vdW-DF-C09 predicts that AlNiPt2 (P4/mmm) (remark: doubtful: it includes the strain energy of another functional's geometry) has an energy of mixing from NiPt and AlPt in the P4/mmm structure of -165.0 meV/atom.
PET-OMat-S (machine-learned potential) gives Al$_3$NiPt$_4$ (I4/mmm, No. 139) (remark: doubtful: the cell and its end members may not have kept one structure) an energy of mixing from NiPt and AlPt in the P4/mmm structure of -114.8 meV/atom.